formula & space group & theory & calculated band gap [eV] \\
\hline
hexagonal nickel(II) selenide & P6$_3$/mmc & WC & 0.00 \\
Li2Cu2WS4 & I-42m & GGA-PBEsol & 0.00 \\